First-principles data

CaAg11Zn (P-1), neutral Ag vacancy (next to 9 Ag, 2 Ca and 1 Zn), 26-atom cell, from the pure elements / AM05 (remark: doubtful: it includes the strain energy of another functional's geometry) / E_form: 1.3 eV
Si7Ge2Sn5 (#8), neutral missing germanium atom (next to 1 Si and 3 Sn), vs. pure elements, 42 atoms/cell / MS2 (remark: doubtful: it includes the strain energy of another functional's geometry) / E_form: 1.7 eV
Ti3Nb2Al2 (R-3m), neutral Nb vacancy, 28-atom cell, from the pure elements / PET-MAD-S 1.6 (machine-learned potential) / E_form: 2.3 eV
Pd2Ca5Ge (#69), neutral calcium-on-palladium antisite defect (site 2 of 2), vs. pure elements, 32 atoms/cell / DFT (PBEsol) (remark: doubtful: a label or description may not fit the structure that was computed) / E_form: 3.2 eV
Sc3InAl2N6 (Cm), neutral Al-on-Sc antisite (site 3 of 3), 36-atom cell, from the pure elements / HSE06 hybrid DFT (remark: doubtful: it includes the strain energy of another functional's geometry) / E_form: 2.1 eV
skutterudite rhodium triphosphide, neutral argon interstitial defect, Rh-rich environment, 32 atoms per supercell / DFT (PBEsol) / E_form: 1.1 eV
Mo5Nb6Ge (#12), neutral germanium-on-molybdenum antisite defect (site 2 of 3), vs. pure elements, 24 atoms/cell / r2SCAN meta-GGA / E_form: -0.1 eV
InAu5Ca4 (#123), neutral missing indium atom, vs. pure elements, 40 atoms/cell / optPBE-vdW (remark: doubtful: it includes the strain energy of another functional's geometry) / E_form: 0.4 eV
Mg2Y2Cu (C2/c), neutral Cu-on-Y antisite, 30-atom cell, from the pure elements / DFT (PBEsol) / E_form: 1.0 eV
ZrCu2Tl2S4 (#12), neutral missing sulfur atom (3-fold site), vs. pure elements, 27 atoms/cell / vdW-DF3-opt1 (remark: doubtful: it includes the strain energy of another functional's geometry) / E_form: 3.3 eV
VMo3S4Te4 (#44), neutral missing tellurium atom (next to 1 Mo and 2 V), vs. pure elements, 24 atoms/cell / rVV10 / E_form: 1.9 eV
Sb3AsS6, neutral missing arsenic atom in a sheet, vs. pure elements, 40 atoms/cell / DFT (PBEsol) / E_form: 1.9 eV
Pb8SSe6Te (#65), neutral missing selenium atom (site 2 of 2), vs. pure elements, 32 atoms/cell / r2SCAN-L (remark: doubtful: it includes the strain energy of another functional's geometry) / E_form: 2.5 eV
Al2HfSr3O9 (#164), neutral missing strontium atom (site 2 of 2), vs. pure elements, 45 atoms/cell / r2SCAN meta-GGA / E_form: 9.9 eV
Mg2Cd2S3Se (Cm), neutral Mg vacancy (next to 3 S and 1 Se), 32-atom cell, from the pure elements / r2SCAN+rVV10 (remark: doubtful: it includes the strain energy of another functional's geometry) / E_form: 5.9 eV
VKS2O8 (#12), neutral hydrogen interstitial defect, vs. pure elements, 36 atoms/cell / r2SCAN meta-GGA / E_form: 0.8 eV